LaScPS (R3m), on the lattice of LaYPS by PBEsol → bulk resistivity × MFP, basal plane 18.16 10⁻¹⁶ Ω m², ρ0 × λ (∥ c) 16.61 10⁻¹⁶ Ω m²
TaIrRhZn (I-4m2) by r²SCAN → bulk resistivity × MFP, basal plane 50.00 10⁻¹⁶ Ω m², ρ0 × λ (∥ c) 5.584 10⁻¹⁶ Ω m²
SrIrZnGa (R3m) by PBEsol → bulk resistivity × MFP, basal plane 11.88 10⁻¹⁶ Ω m², polycrystalline Poisson's ratio ν (Hill average) 0.346, longitudinal acoustic velocity (polycrystalline average) 3.601 km s⁻¹, speed of sound (shear waves, polycrystal) 1.747 km s⁻¹, θD from elastic constants 208.6 K
Ta (Im-3m), -1.5% biaxial (111) strain at constant perpendicular cell length by LDA → bulk resistivity × MFP, basal plane 4.058 10⁻¹⁶ Ω m², ρ0 × λ (∥ c) 4.001 10⁻¹⁶ Ω m², strain energy Es 11.13 meV atom⁻¹, direction-averaged in-plane stress σip (positive for tension) -7.835 GPa